Simulation summary

Compound, Space group, Functional, Result
BiScO₃ (bismuth scandate), "R3c, No. 161", DFT (r2SCAN), mean Bader effective charge QB of Bi 1.91 e; mean Bader effective charge QB of Sc 2.09 e; mean Bader effective charge QB of O -1.33 e
Ca5La, P-62m, DFT (r2SCAN), mean Bader effective charge QB of Ca 0.66 e; mean Bader effective charge QB of La -3.13 e
BaSr(SeO4)2, R-3, DFT (r2SCAN), mean Bader effective charge QB of Ba 1.70 e; mean Bader effective charge QB of Sr 1.73 e; mean Bader effective charge QB of Se 2.94 e; mean Bader effective charge QB of O -1.16 e
Li₂BaGeS₄, "I4̄2m, No. 121", DFT (r2SCAN), mean Bader effective charge QB of Li 0.90 e; mean Bader effective charge QB of Ba 1.51 e; mean Bader effective charge QB of Ge 1.46 e; mean Bader effective charge QB of S -1.19 e